Simulation summary

AM05 gives monoclinic PdPt3Si4 in #6 (remark: doubtful: it includes the strain energy of another functional's geometry) a formation energy of -0.7 eV per atom.